Compound & Space group & System & Theory & Remark & ΔE$_f$ relative to the most stable Cu site (Ru-rich limit set by E$_f$ = 0 for a native defect) [eV] & ΔE$_f$ relative to the most stable Cu site (Al-rich limit set by E$_f$ = 0 for a native defect) [eV] & E$_f$ − E$_f$,min for Cu sites at mid-range chemical potentials [eV] \\
\hline
tetragonal Ru$_2$Al$_3$ & No. 139 & substitutional Cu impurity at the Ru site (Cu$_{Ru}$) & PBEsol & not checked against measurements & 1.68 & 0.00 & 0.00 \\